Calculated properties

GaPdMgLi (F4̄3m, #216); r2SCAN; net moment 0.0 μB per atom
InCdAgPo₃ (C222₁, #20); r2SCAN+rVV10; net moment 0.0 μB per atom
AlGa₂N₃ (Imm2, #44); r2SCAN+rVV10; net moment 0.0 μB per atom
CuNa₂F₄ (P2₁/c, #14); r2SCAN+U+rVV10 (remark: the magnetic order is undecided); net moment 0.1 μB per atom
PtCo₇ (Fm3̄m, #225); r2SCAN; net moment 1.7 μB per atom
GaRh₃Y₂ (R3̄m, #166); r2SCAN; net moment 0.0 μB per atom
zinc-blende GeSi; r2SCANh; net moment 0.0 μB per atom
AlCdCl₄ (P1̄, #2); r2SCAN+rVV10; net moment 0.0 μB per atom
Sn₂Hf₅C₃ (R3̄m, #166); r2SCAN; net moment 0.0 μB per atom
Ba₂C₄O₄N₄ (P1̄, #2); HSE06; net moment 0.0 μB per atom
Zn₃AuSr₄ (P4/mmm, #123); r2SCAN; net moment 0.0 μB per atom
Co₂Ge₃ (C2/c, #15); r2SCAN (remark: the magnetic order is undecided); net moment 0.0 μB per atom
La16Ni7FeIr8O48 (P-1); r2SCAN+U (remark: the magnetic order is undecided); net moment 0.0 μB per atom
Ag8Cd4GeSi3S16 (I-4m2); r2SCANh; net moment 0.0 μB per atom
Bi₂TeS₂ (R3m, #160); HSE06+D3; net moment 0.0 μB per atom
Ni₈Fe (C2/m, #12); r2SCAN; net moment 1.0 μB per atom
Sb₂N₅F₁₁ (C2/c, #15); r2SCAN+rVV10; net moment 0.0 μB per atom
Bi₄As₂Se₃ (P3̄m1, #164); r2SCAN; net moment 0.0 μB per atom
Bi₂CdCa₂ (Cmc2₁, #36); r2SCAN+rVV10; net moment 0.0 μB per atom
Al₄CdP₄Se (R3m, #160); r2SCAN; net moment 0.0 μB per atom
Ca2MnF6 (P-3m1); r2SCAN+U; net moment 0.0 μB per atom
RhBiTe (P2₁3, #198); r2SCANh; net moment 0.0 μB per atom
Ir₈Cu₈Sr₁₅SbO₄₈ (P1, #1); r2SCAN+U (remark: the magnetic order is undecided); net moment 0.1 μB per atom
NiSi₆₄ (R3̄m, #166); r2SCAN; net moment 0.0 μB per atom